First-principles data

1. transition state for diffusion of N into the ferromagnetic Ni(111) surface, most weakly bound N adatom at a coverage of 4.2 atoms/nm² (2 per cell), the rest remaining adsorbed, between its most stable surface site and its most stable subsurface site within 2.15 Å of the surface: rev-vdW-DF2 (remark: the saddle leads to a state with another adatom moved) N height above the topmost atoms of the clean surface -0.33 Å, shortest N–Ni distance 1.77 Å, minimum separation between this N and the remaining N adatoms 3.39 Å, QTAIM charge of N -0.94 e, change in the slab's magnetic moment -3.6 μ_B